DFT results

r²SCAN+rVV10 run on wurtzite-structure GaN containing 16.7 at.% calcium and 16.7 at.% hafnium relative to total cations, stress-free, single Ga₃₂Ca₈Hf₈N₄₈ special quasirandom structure, lowest-barrier path found without constraints for polarization reversal in 48 formula units finished: V‡ per cation site = 26.32 Å³, saddle-point c/a ratio = 1.627, computed bandgap (at the transition state) = 1.99 eV
HSE06 on r²SCAN geometries run on monoclinic β polymorph of Ga₂O₃ (C2/m) with O-site H doping (site fraction 2.78%, dopant density 1.6×10²¹/cm³), neutral dopant in a periodic supercell, site coordinated by 3 Ga (1 tetrahedral), undoped r2SCAN lattice parameters, C_s site symmetry, without SOC (remark: this method missed its lab check; another form is close in energy, and other methods may prefer it) finished: computed Δ(E_C − E_V) of the pristine host with the same density n of jellium-compensated electrons = -0.168 eV, absorption-edge upshift ΔE (undoped host + jellium, same electron concentration n) = 1.290 eV, m*_e,opt of the undoped host at matched carrier density with jellium compensation = 0.450 mₑ, unscreened ω_p of the jellium-compensated pristine host at equal electron concentration = 2.20 eV
LAK + Boltzmann transport with a constant mean free path run on cubic Mg₄Rh₇P₆ (Im3̄m), r²SCAN geometry (remark: not checked against measurements) finished: Δρ_⊥/ρ_0 (orbital, averaged over three axes, Bλ = 100 T·nm) = 0.82 %, Δρ_⊥/ρ_0 (orbital, averaged over three axes, Bλ = 1000 T·nm) = 20 %, longitudinal orbital MR ratio [ρ(B) − ρ(0)]/ρ(0) at Bℓ = 100 T nm, three-axis mean = 0.40 %, longitudinal orbital MR ratio [ρ(B) − ρ(0)]/ρ(0) at Bℓ = 1000 T nm, three-axis mean = 9.2 %
transition-state theory on r²SCAN+rVV10 (no better than guessing on published processes) run on clean (0001) surface of ruthenium in comparison with amorphous HfO₂ bearing 6.7 OH per square nanometer, initial uptake of MoO2Cl2 after the inhibitor (dimethylamino)trimethylsilane (100 Pa; a layer with a one-molecule gap in each cell wherever it stays), precursor pressure at the surface 10 Pa (remark: this method missed its lab check on sticking probabilities; first steps on ideal surfaces, not a film's selectivity; one patch of a glass that a learned potential made; this approach missed its lab check on selectivity; uptake on Ru(0001) may be too high) finished: log10 of the ratio of the uptake rate on Ru(0001) to that on HfO₂ at 250 °C = 0.0